Simulation summary

| compound | case | functional | remark | result |
|---|---|---|---|---|
| 2-atom Cu nanocluster on OH- and H-functionalized Si(100)-(2×1) (one of each per dimer, all OH along one edge of the row) | unreacted with the surface | rev-vdW-DF2 | the same calculation in r2SCAN+rVV10 missed its lab check; an atom lies within the surface | energy of the heaped or upright form less the flat-lying form 0.38 eV |
| polar orthorhombic (Pca21) ZrO2 with Sn on 18.8% of the cation sites | stress-free, one quasi-random Zr26Sn6O64 cell, uniform polarization reversal with oxygen crossing the cation planes, through Pbcm | r2SCAN | not checked against measurements | activation barrier for ferroelectric switching 149.7 meV per formula unit; energy offset of the reversed-polarization state from the starting state, without dopant migration 1.6 meV per formula unit; half the switched polarization along c 79.9 μC cm⁻² |
| Cu(111) (clean surface) | C atom (in C6H15InN; bonded to 2 H, C and In) of reacted (3-dimethylaminopropyl)dimethylindium (split into C6H15InN (on Cu) and CH3 (on Cu)), coverage 1.14 per nm² | r²SCAN on r²SCAN+rVV10 geometries | other products may be lower | atoms-in-molecules (AIM) charge on C in the ground state -0.28 e; atoms-in-molecules (AIM) charge on C with the core vacancy present and its charge counted -1.12 e; screening electrons gained by the adsorbate with the core hole (Bader count, which overstates charge transfer) 0.72 |
| TS of the ligand exchange SnCl<sub>4</sub>(g) + Si<sub>2</sub>H<sub>6</sub>(g) → SnHCl<sub>3</sub>(g) + SiH<sub>3</sub>SiH<sub>2</sub>Cl(g) | singlet path | ωB97X-D3(BJ) | - | Sn···Cl separation in the bond undergoing cleavage 2.44 Å; Mayer bond index of the breaking Sn···Cl bond 0.64; Si···H separation in the bond undergoing cleavage 1.69 Å; Mayer bond index of the breaking Si···H bond 0.45; forming Sn–H bond length 1.86 Å; Mayer bond order of the developing tin–hydrogen bond 0.47 |
| Ni substituting for one Rh atom at a depth of 5.2 Å in Rh(110) | - | rev-vdW-DF2 | - | Ni height above the topmost atoms of the clean surface -5.24 Å; Ni off-centering distance 0.02 Å; Ni–Rh NN distance 2.62 Å; atoms-in-molecules (AIM) charge of nickel 0.18 e; largest atomic displacement in the host lattice 0.04 Å |
| P21/c Hf<sub>0.5</sub>Zr<sub>0.5</sub>O<sub>2</sub> with 3.12% of the cations replaced by Ti | stress-free, one quasi-random Zr16Hf15TiO64 cell | r²SCAN+rVV10 | - | CN_eff(Ti) 5.8; average length of bonds to Ti 2.016 Å; CN_eff(Hf) 6.8; average length of bonds to Hf 2.128 Å; CN_eff(Zr) 6.7; average length of bonds to Zr 2.139 Å |
| amorphous mixed oxide of indium, gallium and zinc in the atomic proportions 3:1:1 | O atom (bonded to 2 In and 2 Zn; 3.07 Å from the defect) at an O vacancy holding one H (charge +1; as H on metal; the missing O was bonded to 2 In, 1 Ga and 1 Zn; nearest metals Ga at 1.9 Å, In at 2.4 Å, In at 2.5 Å, Zn at 2.6 Å and In at 3.4 Å) | r2SCAN | such values missed their lab check; a learned potential made the glass | ¹⁷O QCC (C_Q) -2.59 MHz; η (EFG) 0.66 |
| gaseous H3PO4⁻ | doublet, anion of: phosphoric acid | ωB97X-D3(BJ) | the ion is at best metastable | ZPE correction 1.307 eV; minimum harmonic frequency ω<sub>min</sub> 317 cm⁻¹; ω<sub>max</sub> (harmonic) 3575 cm⁻¹ |
| HfO<sub>2</sub> on Si(001) with an interfacial SiO<sub>2</sub> layer | added P atom (bonded to 1 O at 1.66 Å and 2 Si at 2.27 to 2.29 Å; 0.5 Å into the Si from the Si/SiO2 interface at the channel's upper face) at a Si dangling bond (backed by two Si and one O) with P in place of the Si (charge 0; 0.5 Å into the Si from the Si/SiO2 interface at the channel's upper face) in a stack | HSE06 | one small model of the interface | ground-state P partial charge from intrinsic atomic orbitals 0.34 e |
| CH<sub>3</sub>N(C)CH* fragmentation step giving CH<sub>3</sub>NC* + CH* on an Co(0001) slab | - | RPBE//rev-vdW-DF2 | not checked against measurements | reaction energy at infinite separation of the adsorbed species -0.81 eV |
| an isolated pair of neutral Tc and In atoms | lowest electronic state found, relative to the separate atoms | scalar-relativistic LDA | not checked against measurements | interatomic potential energy U(r) at r = 0.35 Å 8312.4 eV; interatomic potential energy U(r) at r = 0.4 Å 5694.4 eV; interatomic potential energy U(r) at r = 0.45 Å 4069.7 eV; interatomic potential energy U(r) at r = 0.5 Å 3013.5 eV; interatomic potential energy U(r) at r = 0.6 Å 1724.2 eV; interatomic potential energy U(r) at r = 0.7 Å 996.5 eV |
| a-InGaZnO<sub>4</sub> with interstitial H | charge +1, as a hydroxyl whose O is bonded to Ga at 1.88 Å, Zn at 2.09 Å, Zn at 2.25 Å, with the next O 2.33 Å from H | r2SCAN | a learned potential made the glass; this method's wavenumbers just missed their lab check | ν_O-H (harmonic) 3608 cm⁻¹; O-H bond length 0.973 Å; net charge on H by Bader partitioning 0.60 e |
| *AlF<sub>3</sub> → *AlF<sub>2</sub> + *F over Ir(111) | - | harmonic transition-state theory on rev-vdW-DF2 | this method missed its lab check on barriers | log10(k<sub>f</sub>/s⁻¹) at 200 °C 1.6; log10(k<sub>f</sub>/s⁻¹) at 300 °C 3.6; log10(k<sub>f</sub>/s⁻¹) at 400 °C 5.0; log10(k<sub>rev</sub>/s⁻¹) at 300 °C, per site at unit coverages 11.9; log10 of the reaction probability per incident gas molecule at 300 °C -2.5 |
| amorphous mixed oxide of indium, gallium and zinc in the atomic proportions 2:1:1 | O atom (neighbours Zn at 2.06 Å (which has 4 O), In at 2.11 Å (5 O), In at 2.12 Å (5 O), In at 2.40 Å (6 O); 3.09 Å from the defect) at an O vacancy (charge +1; the missing O was bonded to 3 In and 1 Zn; nearest metals In at 2.1 Å, Zn at 2.2 Å, In at 2.3 Å, In at 2.5 Å and Ga at 3.3 Å) | LAK on r²SCAN geometries | a learned potential made the glass; it may ionize in a larger cell; this form is never the stable one in HSE06 | s-projected atomic spin population (PAW sphere) 0.006 electrons; atomic p spin population (PAW sphere) 0.042 electrons |
| reaction [TaF(OH)<sub>5</sub>]⁻(aq) ⇌ [TaOF(OH)<sub>4</sub>]²⁻(aq) + H⁺(aq) | - | LC-ωPBE-D3(BJ)/SMD//B3LYP-D4 with no outer waters and a literature proton hydration energy | the same calculation in ωB97M-V/SMD missed its lab check; the method's mean absolute error on like measurements is 4.1 log units | pKa (25 °C) 14.2 |
| Ni | Va<sub>Ni</sub> | PBEsol | - | defect-induced change in total magnetic moment -0.6 Bohr magnetons |